| Crystal | Symmetry | Case | Method | Shortest phosphorus-rhodium distance [Å] | Shortest phosphorus-silicon distance [Å] | off-centre distance of phosphorus from the closest ideal silicon site (vacated) [Å] |
|---|---|---|---|---|---|---|
| RhSi | No. 62 | P bound to the Rh vacancy, P next to 5 Rh and 3 Si, one Si atom moved from its own site to a site of Rh | r²SCAN | 2.32 | 2.60 | 0.12 |